Computed values

| Formula | Case | Method | Remark | Result |
|---|---|---|---|---|
| (110) face of hydroxylated rutile SnO2 (terminal OH: 4.7 nm⁻², bridging OH: 4.7 nm⁻²) with 7.0 OH nm⁻² replaced by Br | 1.29 nm² surface cell | r2SCAN+rVV10 | from a provisional projection; sensitive to the slab's thickness | baseline mean ICOHP per surviving Sn–O back bond, prior to modification, surface Sn that goes on to bond 1 added Br -4.64 eV; back-bond strength as mean ICOHP after modification, intact Sn–O bonds of surface Sn bonded to 1 added Br -4.61 eV |
| initially clean α-Al2O3(1-102) surface after adsorption of 8.2 HBr molecules per nm² | 1.22 nm² surface cell | r2SCAN+rVV10 | a rebuilt layer, which a real surface needn't reach; from a provisional projection | ⟨ICOHP⟩ of intact Al–O back bonds before modification (lifted surface Al bearing 2 added Br) -6.09 eV; ICOHP on the modified surface averaged over the intact backbonds to O neighbors of a raised surface Al bearing 2 added Br -5.98 eV |
| α-MoO3(010) (initially bare) after replacement of 1.5 O/nm² with 2 Cl per O | 1.29 nm² surface cell | r2SCAN+rVV10 | a rebuilt layer, which a real surface needn't reach; from a provisional projection; the slab may be too thin | baseline mean ICOHP per surviving Mo–O back bond, prior to modification, surface Mo that goes on to bond 1 added Cl -5.99 eV; back-bond strength as mean ICOHP after modification, intact Mo–O bonds of surface Mo bonded to 1 added Cl -6.49 eV |
| restructured clean m-ZrO2(001) after substituting 2 Cl for each of 5.6 O atoms per nm² | 1.07 nm² surface cell | r2SCAN+rVV10 | a rebuilt layer, which a real surface needn't reach; from a provisional projection | ⟨ICOHP⟩ of intact Zr–O back bonds before modification (lifted surface Zr bearing 6 added Cl) -5.85 eV; ICOHP on the modified surface averaged over the intact backbonds to O neighbors of a raised surface Zr bearing 6 added Cl -5.26 eV |
| initially bare rutile GeO2(110), after replacing 5.6 O per nm² by 2 Br each | 1.07 nm² cell | r2SCAN+rVV10 | a rebuilt layer, which a real surface needn't reach; from a provisional projection; sensitive to the slab's thickness | ⟨ICOHP⟩ of intact Ge–O back bonds before modification (lifted surface Ge bearing 3 added Br) -6.11 eV; ICOHP on the modified surface averaged over the intact backbonds to O neighbors of a raised surface Ge bearing 3 added Br -7.30 eV |
| hexagonal La2O3(0001) with 0.8 HBr nm⁻² adsorbed on the initially clean surface | 1.20 nm² surface cell | r2SCAN+rVV10 | from a provisional projection | baseline mean ICOHP per surviving La–O back bond, prior to modification, surface La that goes on to bond 1 added Br -3.24 eV; back-bond strength as mean ICOHP after modification, intact La–O bonds of surface La bonded to 1 added Br -2.93 eV |